Computed values

Compound, Space group, System, Theory, Result
monoclinic AgAlSSe, Cc, "(010) in-plane biaxial strain of +1.5%, no out-of-plane cell relaxation", PBEsol+D3(BJ), hole eff. mass (directional harmonic avg.) 0.494 m_0
tetragonal Ga2AlP3, I-4m2, -, DFT (PBEsol), hole eff. mass (directional harmonic avg.) 0.249 m_0; arithmetic mean of the Voigt and Reuss shear moduli 49.77 GPa; Hill Young's modulus EH 124.7 GPa; C11 159.2 GPa; C12 32.21 GPa